Calculated properties

Compound, Symmetry, Functional, Result
Ag₂CdF₈Ga, P2/m, r2SCAN shifted to the HSE06 gap, refractive index along the b axis at 589 nm 1.11; n(589 nm) at 29° from the a axis 1.55; 589 nm refractive index for polarization 33° off the c-axis 1.70
AsMnO₄, Cmmm, r2SCAN+U shifted to the HSE06 gap, refractive index at 589 nm for light polarized along a 2.18; refractive index along the b axis at 589 nm 1.99; RI at 589 nm (along c) 2.28
AcO₃PtRb, C2/m, r2SCAN shifted to the HSE06 gap, "589 nm refractive index for polarization 4° off the c-axis 2.08; n (λ = 589 nm, E nearly ⊥ bc) 2.20; refractive index along the b axis at 589 nm 2.34"
BBr₂KO₃Zn₂, R32, r2SCAN shifted to the HSE06 gap, ordinary-ray index of refraction at a wavelength of 589 nm 1.61; RI at 589 nm (along c) 1.66
F₅PbW, C2/c, r2SCAN+U shifted to the HSE06 gap, 589 nm refractive index for polarization 14° off the c-axis 1.70; 589 nm refractive index along an indicatrix axis inclined at 6° to b 1.70; n(589 nm) at 34° from the a axis 1.73
HfO₈PbV₂, P3̄m1, r2SCAN shifted to the HSE06 gap, ordinary-ray index of refraction at a wavelength of 589 nm 2.06; RI at 589 nm (along c) 2.15
CeO₃V, P2₁/c, r2SCAN+U shifted to the HSE06 gap, 589 nm refractive index for polarization 4° off the c-axis 2.22; 589 nm refractive index along an indicatrix axis inclined at 3° to b 2.24; refractive index at 589 nm for light polarized along a 2.50
GaMoO₆Sb, P4₂nm, r2SCAN shifted to the HSE06 gap, ordinary-ray index of refraction at a wavelength of 589 nm 2.65; RI at 589 nm (along c) 2.78